defect chalcopyrite CdAl2Te4 in I-4 / r²SCAN / mean atomic volume 33.0 A^3/atom
sodium orthovanadate in Pmn2_1, orthorhombic / r²SCAN / mean atomic volume 14.6 A^3/atom
Ba-Rh-Pb compound BaRh2Pb2 in I4/mmm, tetragonal / GGA-PBE / mean atomic volume 26.2 A^3/atom
Ba-Y-Rh compound Ba2Y4Rh11 in P-3m1, trigonal / GGA-PBE / mean atomic volume 20.3 A^3/atom
BaCrBeP2 (barium chromium beryllium phosphide) in I-4m2, tetragonal / r²SCAN / mean atomic volume 19.7 A^3/atom
Th2PtGe2As in Imm2, orthorhombic / r²SCAN+rVV10 / mean atomic volume 22.0 A^3/atom
CuAlHfSe4 (copper aluminum hafnium selenide) in I-4, tetragonal / r²SCAN / mean atomic volume 25.2 A^3/atom
Sr2AlNbO6 in Fm-3m / GGA-PBEsol / mean atomic volume 11.7 A^3/atom
RbBaPt4 in F-43m / r²SCAN / mean atomic volume 20.8 A^3/atom
TlZnAsS3 in Cmce / r²SCAN+rVV10 / mean atomic volume 23.4 A^3/atom
PbGe3Se4 in Pm / rev-vdW-DF2 / mean atomic volume 24.9 A^3/atom
BaMg2BiSb (barium magnesium bismuth antimonide) in P3m1, trigonal / HSE / mean atomic volume 33.3 A^3/atom
LiPtInSn in F-43m / r²SCAN+rVV10 / mean atomic volume 17.9 A^3/atom
ScHf2S6 (scandium hafnium sulfide) in R-3m, rhombohedral / r²SCAN / mean atomic volume 23.2 A^3/atom
Ca2HfZrSb2 (calcium hafnium zirconium antimonide) in P-4m2, tetragonal / r²SCAN+rVV10 / mean atomic volume 26.1 A^3/atom
RbCdPO4 in P6_3, hexagonal / r²SCAN+rVV10 / mean atomic volume 16.6 A^3/atom